{"compound": "Bi2TiO5", "space_group": "Cmc21", "system": "(100) surface", "method": "r2SCAN", "surface energy σ [J/m²]": 0.75}
{"compound": "YPd2Ge", "space_group": "Pnma", "system": "(110) surface", "method": "r2SCAN", "surface energy σ [J/m²]": 1.28}
{"compound": "tetragonal W3B2 (tungsten boride)", "space_group": "P4/mbm", "system": "(301)-oriented surface", "method": "r2SCAN", "surface energy σ [J/m²]": 3.15}
{"compound": "orthorhombic SrCr2O4 (strontium chromium oxide)", "space_group": "Pmmn", "system": "(010)-oriented surface", "method": "r2SCAN", "surface energy σ [J/m²]": 1.42}